crystal, symmetry, system, method, result
AgHg8Zn7O16, P-1, (100) surface, DFT-r2SCAN, surface energy 0.40 J/m2
CuP2, P21/c, -, DFT-r2SCAN, bulk elastic modulus 99 GPa
CsBiMgSe3, Cmcm, "neutral Se vacancy, Se-rich", r²SCAN+rVV10, E_form 2.73 eV
Mn16MoSi15O48, P1, -, r²SCAN+U, heat of formation -2.65 eV/atom
Zn6Nb7, R-3m, (01-12) surface, DFT-r2SCAN, workfunction 4.23 eV
Dy2SbSe, Pmmn, -, r²SCAN+rVV10, heat of formation -1.73 eV/atom
FeCo6Zn3, P21/m, -, DFT-r2SCAN, volume 11.6 Å³/atom
SnGa4Sb2Se, I-42m, -, r²SCAN+rVV10, heat of formation -0.23 eV/atom